DFT results

Crystal & Space group & Method & Remark & Result \\
\hline
CoNiCuSn2 & P3m1, #156 & DFT-PBEsol & - & minimum optical phonon frequency ω_min at the Γ point (imaginary modes negative) 108.8 1/cm \\
Co6Zn3Sn2Pb & Immm, #71 & DFT-HSE06 & doubtful: the cells may differ in a second way, such as a distortion that only some of them made, so their differences needn't come from the stated change & net spin moment 0.8 μB per atom \\